{"compound": "TiNbAs(210) surface", "space_group": "Pnma, no. 62", "method": "r2SCAN", "adsorption energy of whole CH4 in r2SCAN [eV]": -0.16}
{"compound": "Sr(N3)2 (strontium diazide)", "space_group": "Fddd, no. 70", "method": "HSE06", "calculated least direct gap [eV]": 5.05, "calculated band gap with spin-orbit coupling [eV]": 4.97}
{"compound": "LiTi2Ir3(11-21) surface", "space_group": "P-3m1, no. 164", "method": "r2SCAN", "work function [eV]": 3.88}
{"compound": "Sr2FeUO6(10-1) surface", "space_group": "P2_1/c, no. 14", "method": "r2SCAN+U", "adsorption energy of H on an anion [eV]": -0.78}